Simulation summary

BaSrTaNbO7 (space group P1)
functional: HSE06
remark: doubtful: it includes the strain energy of another functional's geometry
mixing enthalpy with respect to Cm Sr2TaNbO7 and Cm Ba2TaNbO7: 13.45 meV per atom